At the HSE06 level, a substitutional N impurity at the O site in beta-gallium oxide [C2/m, #12] (O site with CN = 3 (two neighbors are tetrahedral Ga), charge 0, unpaired electrons: 1) shows an on-site force constant of N along the softest direction of 6.3 eV/Å², a N self-force constant in the principal direction of intermediate stiffness of 24.1 eV/Å² and an on-site force constant of N along the stiffest direction of 25.5 eV/Å².